First-principles data

We ran r²SCAN+rVV10 on a top Zr atom (originally bonded to 6 F) carrying 2 NH3 on amorphous ZrF4 (1.39 nm² cell) (remark: one site of one small amorphous model) and found that its QTAIM charge of the Zr atom is 2.84 e, its combined Bader charge of the ligands is 0.27 e, its Zr atom outward displacement is -0.05 Å, its minimum Zr-surface bond length is 2.10 Å and its Nb(Zr–surface), remaining is 5. When the added Zr atom (originally bonded to 6 F) carrying 1 HCOO (the surface has 1 F fewer) on β-ZrF4(100) with one added ZrF4 unit (1.54 nm² slab cell) is calculated with r²SCAN+rVV10, the QTAIM charge of the Zr atom is 2.86 e, the combined Bader charge of the ligands is -0.64 e, the Zr atom outward displacement is -0.06 Å, the minimum Zr-surface bond length is 2.00 Å and the Nb(Zr–surface), remaining is 4.